{"compound": "Ge0.11Si0.05Te0.68Se0.16 glass", "method": "r2SCAN with HSE06's shift", "remark": "a learned potential made the glass", "refractive index at 1550 nm": 4.062}
{"compound": "amorphous Si11As8Te81", "method": "r2SCAN with HSE06's shift", "remark": "a learned potential made the glass", "refractive index at 1550 nm": 4.338}
{"compound": "amorphous Ge6Se94", "method": "r2SCAN with HSE06's shift", "remark": "a learned potential made the glass", "refractive index at 1550 nm": 2.602}
{"compound": "Ge0.36Se0.42S0.22 glass", "method": "r2SCAN with HSE06's shift", "remark": "a learned potential made the glass", "refractive index at 1550 nm": 2.427}
{"compound": "amorphous Si44Te56", "method": "r2SCAN with HSE06's shift", "remark": "a learned potential made the glass", "refractive index at 1550 nm": 3.007}
{"compound": "As0.18Te0.19Se0.63 glass", "method": "r2SCAN with HSE06's shift", "remark": "a learned potential made the glass", "refractive index at 1550 nm": 3.118}
{"compound": "Ge0.39Te0.39Se0.22 glass", "method": "r2SCAN with HSE06's shift", "remark": "a learned potential made the glass", "refractive index at 1550 nm": 3.874}
{"compound": "Sn0.13As0.16Se0.71 glass", "method": "r2SCAN with HSE06's shift", "remark": "a learned potential made the glass", "refractive index at 1550 nm": 2.829}
{"compound": "Ge0.48Te0.25Se0.27 glass", "method": "r2SCAN with HSE06's shift", "remark": "a learned potential made the glass", "refractive index at 1550 nm": 4.222}
{"compound": "Ge0.28Si0.08Te0.64 glass", "method": "r2SCAN with HSE06's shift", "remark": "a learned potential made the glass", "refractive index at 1550 nm": 3.980}
{"compound": "Ge0.26Sb0.29Te0.4Se0.05 glass", "method": "r2SCAN with HSE06's shift", "remark": "a learned potential made the glass", "refractive index at 1550 nm": 5.153}
{"compound": "amorphous Ge27Se45Te28", "method": "r2SCAN with HSE06's shift", "remark": "a learned potential made the glass", "refractive index at 1550 nm": 2.887}